{"compound": "Ti₂AlC", "space_group": "P6₃/mmc", "system": "cleavage fracture on (10-10) planes, MAX-phase structure, a corrugated cut whose sides interlock by 0.88 Å, with Al outermost on both sides", "method": "r2SCAN meta-GGA", "remark": "r2SCAN probably overstates the clean faces' magnetism; this cut was chosen for its relaxed work, and a flat one may break fewer bonds", "largest magnetic moment on any atom after complete rigid separation [Bohr magnetons]": 0.18}
{"compound": "Ti₂CN", "space_group": "I4₁/amd", "system": "vacancy-assisted yttrium migration, ordered-alloy cell, substitutional defect at Ti as a complex with a Ti monovacancy", "method": "RPBE on r2SCAN geometries", "remark": "not checked against measurements; activation energies built on it missed their lab check", "migration barrier in all three dimensions [eV]": 4.05, "peak energy of the highest impurity–vacancy exchange step, measured from the most strongly bound impurity–vacancy pair [eV]": 3.93}
{"compound": "H₃PO₄-promoted aqueous hydrolysis of the Si-Si bond of SiH(SiH₃)F-SiH₃ (Si cluster model)", "system": "3 additional explicit water molecules, 1 M etchant, associative mechanism", "method": "ωB97M-V/SMD//B3LYP-D4", "remark": "this method missed its lab check", "Gibbs energy change ΔG for forming the prereaction complex from the separated reactants at 25 °C [kJ/mol]": 10.5, "first transition-state free energy with respect to infinitely separated reactants (silicon–oxygen bond formation and hydrogen transfer, 25 °C) [kJ/mol]": 78.7, "Gibbs energy change from the separated reactants to the first intermediate (adduct) at 25 °C [kJ/mol]": 70.5, "G(TS2) − G(separated reactants) for the Si–Si bond-breaking step at 25 °C [kJ/mol]": 104.2, "relative Gibbs energy ΔG of INT2 (bond cleaved, incoming group bound to the central atom, 25 °C, separated reactants as zero) [kJ/mol]": 102.1, "G(product complex) − G(separated reactants) at 25 °C [kJ/mol]": -76.8}
{"compound": "2L GaS in the parallel AbbA BccB structure", "system": "layers pressed together at 8 GPa, registry given from bottom to top, anions as capital letters", "method": "HSE06-D3(BJ) on r2SCAN+rVV10 geometries", "remark": "not checked against measurements", "electrostatic potential of the top vacuum region relative to the bottom one [mV]": -28.2}